Calculated properties

BaMg2Sb2 (I4/mmm) | HSE12 | calculated maximum bandgap in the neighbourhood of the Fermi energy 1.081 eV | calculated occupied-unoccupied gap 1.081 eV
Lu₂O₂S (P-3m1), neutral oxygen vacancy (V_O), 30-atom supercell, elemental reference states | MACE-MPA-0 (machine-learned potential) | defect formation enthalpy ΔHf 6.53 eV